crystal & space group & system & method & remark & result \\
\hline
a-GaZnO (Ga:Zn = 1:1) & - & Ga atom (neighbours O at 1.83, 1.83, 1.85 and 1.87 Å; nearest metal Ga at 2.77 Å; 4.59 Å from the defect) at an O vacancy (charge +1; the missing O was bonded to 2 Ga and 1 Zn; nearest metals Ga at 1.8 Å, Zn at 2.0 Å, Ga at 2.7 Å, Ga at 3.5 Å and Ga at 3.6 Å) & HSE06 on r2SCAN geometries & a learned potential made the glass; this form is never the stable one in HSE06 & site-projected s spin magnetisation (PAW sphere) 0.001 electrons; n_p↑ − n_p↓ within the atomic PAW sphere 0.001 electrons; d contribution to the atomic spin moment inside the PAW sphere 0.000 electrons \\
amorphous InGaZnO4 & - & O atom (neighbours Zn at 1.99 Å (which has 4 O), In at 2.01 Å (5 O), In at 2.18 Å (6 O); 3.32 Å from the defect) at an O vacancy (charge 0; the missing O was bonded to 1 In and 3 Zn; nearest metals Zn at 1.6 Å, In at 1.7 Å, Zn at 1.8 Å, Zn at 2.8 Å and Zn at 3.3 Å) & r2SCAN & such values missed their lab check; a learned potential made the glass; includes a lasting rearrangement of the glass & ¹⁷O quadrupolar coupling constant C_Q 3.58 MHz; quadrupole asymmetry parameter η 0.67 \\
a-GaZnO (Ga:Zn = 5:1) & - & Ga atom (neighbours O at 1.89, 1.93, 2.04 and 2.17 Å; H at 1.97 Å; nearest metal Ga at 2.72 Å; 1.76 Å from the defect) with the most spin in its sphere at an O vacancy holding one H (charge 0; as H on metal; the missing O was bonded to 2 Ga and 1 Zn; nearest metals Ga at 1.8 Å, Zn at 2.0 Å, Ga at 2.2 Å, Ga at 2.6 Å and Ga at 2.8 Å) & LAK on r2SCAN geometries & a learned potential made the glass; this form is never the stable one in HSE06 & site-projected s spin magnetisation (PAW sphere) 0.099 electrons; n_p↑ − n_p↓ within the atomic PAW sphere 0.059 electrons; d contribution to the atomic spin moment inside the PAW sphere 0.008 electrons \\
reaction CoF(OH)(g) + e⁻ → Co(OH)⁺(g) + F(g) + 2e⁻ & - & - & r2SCAN-D4//ωB97X-D3(BJ) & not checked against measurements & thermodynamic threshold energy at 0 K 13.48 eV \\
elementary step CO2* + * → CO* + O* on CoSi2(111) with Si termination & - & - & harmonic transition-state theory on RPBE//rev-vdW-DF2 & the barrier may be too low, as DFT didn't follow the whole path & log₁₀ of the forward rate constant k_f (s⁻¹) at 200 °C 6.5; log₁₀ of the forward rate constant k_f (s⁻¹) at 300 °C 7.8; log₁₀ of the forward rate constant k_f (s⁻¹) at 400 °C 8.8; 300 °C reverse rate constant per site at unit coverages, log10(k/s⁻¹) 3.5; log10 of the reactive uptake coefficient per gas-surface collision at T = 300 °C -9.8 \\
a-GaZnO (Ga:Zn = 1:2) & - & Ga atom (neighbours O at 1.83, 1.87 and 1.88 Å; H at 1.65 Å; nearest metal Zn at 2.83 Å; 1.65 Å from the defect) at an O vacancy holding one H (charge 0; as H on metal; the missing O was bonded to 1 Ga and 3 Zn; nearest metals Ga at 1.8 Å, Zn at 2.1 Å, Zn at 2.2 Å, Zn at 3.0 Å and Ga at 3.3 Å) & r2SCAN & a learned potential made the glass; this form is never the stable one in HSE06 & site-projected s spin magnetisation (PAW sphere) 0.004 electrons; n_p↑ − n_p↓ within the atomic PAW sphere 0.007 electrons; d contribution to the atomic spin moment inside the PAW sphere 0.001 electrons \\
O interstitial at the asymmetric Σ23 (5 -14 3)/(-5 -13 6) grain boundary in bcc Mo (40.5° misorientation) & - & site ranked 1 of 86 from the most stable by a learned potential, 0.66 solute atoms per nm² & PBEsol + Landauer transport & the same calculation in r2SCAN missed its lab check on pure metals' clean boundaries & solute-induced increase in specific grain boundary resistance 0.018 fΩ m²; specific resistance 0.909 fΩ m²; mean electron reflectivity seen from the (5 -14 3) grain 53.6 %; mean electron reflectivity seen from the (-5 -13 6) grain 53.0 %; G/A (Landauer) 0.5864 ×10¹⁵ S/m² \\
amorphous Al2O3 surface with OH at an areal density of 7.2 nm⁻² & - & N atom (bonded to 2 C and Si, and to Al of the surface) of intact adsorbed SiMe3(NMe2), coverage 0.90 per nm² & HSE06 ΔSCF on r2SCAN+rVV10 geometries & not checked against measurements; one small patch, and a learned potential made the glass; the surface is metastable, as it has a lower form & ΔE_B(N 1s) relative to N bound to one Si and 2 C in gaseous (CH3)3SiN(CH3)2 1.23 eV \\
aqueous conversion of [Fe(C2H4NO2)(H2O)4]²⁺ (octahedral, sextet, ligand bound by 1 O on N and 1 carbonyl O, protonated at amide N) to [Fe(C2H4NO2)(H2O)5]²⁺ (pentagonal bipyramidal, sextet, ligand bound by 1 O on N and 1 carbonyl O, protonated at amide N) & - & balanced by liquid water; ligand, in any protonation state: acetohydroxamate & PBE0-D3(BJ)/SMD//B3LYP-D4 with no outer waters & not checked against measurements & Gibbs energy change under standard-state conditions at 25 °C 26.3 kJ/mol \\
pristine Ir(111) & - & O atom (bonded to C and Al, and to Ir of the surface) of intact adsorbed AlMe2(OiPr), coverage 0.98 per nm² & PBEsol ΔSCF on r2SCAN+rVV10 geometries & not checked against measurements; partly dissociated, with a bond stretched by over 18% & core-level O 1s binding-energy shift (relative to O bonded to C and Al in gaseous AlMe2(OiPr), after adding the adsorbate-free surface's work function) -0.08 eV \\
cubic copper & Fm-3m & Fe solute substituting for Cu at the 60° dislocation with Burgers vector 1/2⟨110⟩, Burgers vector 1/2⟨110⟩, line along ⟨110⟩, glide plane (111), one defect per 7.6 Å of line & r2SCAN on PBEsol geometries & this method missed its lab check; only the best place tried, as it's hardly bound or is repelled & defect–dislocation binding energy, positive for attraction 0.07 eV \\
Os & P63/mmc & free-standing 0.64 nm diameter [0001] nanowire, 10 atoms per repeat & PBEsol on rescaled r2SCAN geometries & functionals differ widely on its moments & highest atom-resolved magnetic moment 0.09 μB; lowest signed atom-resolved magnetic moment (positive along the largest moment) -0.09 μB; net total of the atom-resolved magnetic moments (10-atom cell) 0.00 μB \\
reaction Ru(C6H6)(chd)* → Ru(cyclo[CCHCHCHCHCH])(chd)* + H* on Ru(0001) precovered with 1.3 C6H6 per nm² & - & 1.59 nm² cell, chd: 1,3-cyclohexadiene & optB88-vdW//rev-vdW-DF2 & the same calculation in rev-vdW-DF2 missed its lab check on clean surfaces' barriers; the barrier may be too high, as the path starts above the reactants' lowest state & E_a from the adsorbed reactant 0.63 eV; reverse reaction barrier with respect to separately adsorbed products 2.90 eV \\
cubic AlIr & Pm-3m & (110) slab & optB88-vdW//rev-vdW-DF2 & not checked against measurements & workfunction 5.2 eV \\
gas-phase addition of CH3OH to MoO2F2 to form MoO(CH3O)(OH)F2 & - & - & ωB97X-D3(BJ) & - & r(H···O) in the product (cleaved bond) 3.43 Å; H–O Mayer bond order in the product (broken bond) 0.00; r(Mo–O) for the bond formed in the product 1.83 Å; Mayer bond index for the Mo-O bond formed in the product 1.09; r(H–O) for the bond formed in the product 0.97 Å; Mayer bond index for the H-O bond formed in the product 0.94 \\
wurtzite GaN with 50% In on the cation sublattice & - & stress-free, one quasi-random Ga24In24N48 cell & LDA & the same calculation in r2SCAN+rVV10 missed its lab check & ε_∞,⊥ 7.23; optical dielectric constant along the c-axis 7.43 \\
one Au atom on free-standing graphene with a six-atom hole (one ring) whose 6 rim atoms are replaced by N & - & - & r2SCAN+rVV10 & this method missed its lab check & E_bind at the most favourable binding site, free-atom reference, positive when bound 2.47 eV; relative energy of the deepest site (zero: Au atom in its bulk) 1.35 eV; relative energy of the deepest site (zero: adatom on pristine sheet) -1.96 eV \\
Mo replacing one Si atom at a depth of 0.6 Å in Ni-terminated δ-Ni2Si(100) & - & axes b < a < c & rev-vdW-DF2 & - & vertical offset of Mo above the highest atoms of the clean substrate -1.12 Å; Mo off-centering distance 0.52 Å; Mo–Ni NN distance 2.38 Å; Mo–Si NN distance 2.90 Å; Bader charge on Mo 0.64 e; largest atomic displacement in the host lattice 0.20 Å \\
amorphous indium gallium zinc oxide with an atomic ratio of In:Ga:Zn = 2:3:1 & - & O atom (bonded to 1 In, 2 Ga and 1 Zn; 2.72 Å from the defect) at an O vacancy holding one H (charge -1; as H on metal; the missing O was bonded to 1 In and 2 Ga; nearest metals Ga at 1.6 Å, Ga at 2.2 Å, In at 2.5 Å, Ga at 2.7 Å and Ga at 3.5 Å) & HSE06 on r2SCAN geometries & such values missed their lab check; a learned potential made the glass; it may ionize in a larger cell; metals trap two of the electrons, and in HSE06 such forms are almost never as stable as charge +1 & ¹⁷O quadrupolar coupling constant C_Q 3.95 MHz \\
a free-standing (111) film of 5 cation layers cut from non-polar orthorhombic (Pbcn) HfO2 & - & indexed on a 4.9 × 5.7 × 5.2 Å cell, bare & r2SCAN+rVV10 & not checked against measurements & average surface M–O_2c bond length 1.98 Å; average net atomic charge (Bader) of surface oxygen with 2 cation neighbors -1.26 e; average surface M–O_3c bond length 2.12 Å; average net atomic charge (Bader) of surface oxygen with 3 cation neighbors -1.35 e \\
beta-trisilicon tetranitride & P6_3/m & Au_Si center, charge 0, spin 1/2, about C1 symmetry, nucleus: N with 2 Si at 1.69 Å and 1 Au at 2.14 Å, with the most spin & r2SCAN on HSE06 geometries & the ground state is unsure & ¹⁴N quadrupole coupling constant e²qQ/h 3.37 MHz; integrated spin magnetization in the atom's Voronoi volume 0.325 electrons \\
gas-phase NH2⁺ formation via e⁻ + Al(NH2)3 → Al(NH2)2 + NH2⁺ + 2e⁻ & - & - & ωB97M-V//ωB97X-D3(BJ) & not checked against measurements & thermodynamic threshold energy at 0 K 15.81 eV \\
bare Co(0001) vs. a-SiO2 (4.1 OH/nm²) & - & initial uptake of trimethylaluminium with no inhibitor, precursor at 10 Pa & transition-state theory on optB88-vdW//r2SCAN+rVV10 (no better than guessing on published processes) & r2SCAN+rVV10 missed its lab check on sticking probabilities; first steps on ideal surfaces, not a film's selectivity; one patch of a glass that a learned potential made; the limits are for a further step that takes 1 s or no time; the slab has a lower form; this approach missed its lab check on selectivity; uptake on Co(0001) may be too high & lower limit of log_10[R_uptake(Co(0001))/R_uptake(SiO2)] at 250 °C -3.0; lower limit of log_10[R_uptake(Co(0001))/R_uptake(SiO2)] at 350 °C -5.3; upper limit of log10 of the uptake rate on Co(0001) over that on SiO2 at 250 °C 0.0; upper limit of log10 of the uptake rate on Co(0001) over that on SiO2 at 350 °C 0.0 \\
rock-salt MgO with 2 Be for Mg in 16 formula units & - & one quasi-random cell, (001) film at +2% biaxial strain, space group P1, pseudocubic axes a ≤ b, single domain at 0 K and fixed strain & PBEsol & not checked against measurements; r2SCAN+rVV10 missed a lab check of how strain shifts anatase's soft mode; r2SCAN+rVV10 misses the rise in permittivity seen in real (Be,Mg)O films & through-thickness polarization induced by a 1 MV/cm field (polarity with the stronger response) 0.70 μC/cm²; dielectric energy storage density under 1 MV/cm perpendicular to the film for the softer field sign 0.35 J/cm³ \\